DFT results

Compound  System  Functional  Remark  Result
bare a-InGaZnO4 surface  Cl atom (in Cl2HSi; bonded to Si) of reacted SiHCl3 (split into Cl2HSi (on O and Zn) and Cl (on Ga)), 0.86 nm⁻² coverage  PBEsol ΔSCF on r²SCAN+rVV10 geometries  not checked against measurements; one small patch, and a learned potential made the glass; other products may be lower  Cl 2p3/2 core-level shift (CLS) from the line of Cl bound to Si in gas-phase SiHCl3 -0.84 eV
α-cristobalite SiO2(101) with single silanols (one OH per surface Si) at 4.9 per nm²  reaction O-H* + SiMe3Cl + H2O → O-SiMe3* + HCl + H2O (first ligand exchange), lateral cell area of 1.63 nm²  ωB97M-V//r²SCAN+rVV10 with a CCSD(T) cluster correction  r2SCAN+rVV10 missed its lab check on barriers  activation barrier from the adsorbed state 1.29 eV; transition state energy with respect to the isolated reactants 0.04 eV; reverse barrier height with respect to an intermediate 1.08 eV